Within DFT (r2SCAN), a Ga atom (bonded to 4 O; 3.03 Å from the defect) at interstitial H (charge +1; as a hydroxyl; nearest metals In at 2.6 Å, In at 2.7 Å, Ga at 3.0 Å, Ga at 3.1 Å and Zn at 3.1 Å) in a-InGaZnO4 (low density, 5.24 g/cc) (remark: not checked against measurements; a learned potential made the glass; without the cell's charged background, about 0.2 eV higher per unit of positive charge; with the core hole its sign may differ) is found to have an initial-state chemical shift of the Ga 1s binding energy from its mean in the defect-free film of 0.14 eV and a Ga 1s BE shift (initial state only, same atom, defective minus pristine) of -0.03 eV.